Computed values

r²SCAN predicts that Ni at the Σ7 (321)[-111] symmetric tilt grain boundary in fcc Cu (substituting on the most open Cu site, one solute atom per 0.96 nm²) (remark: this method missed its lab check) has a solute binding energy relative to a substitutional site in bulk Cu, negative if bound of 0.16 eV.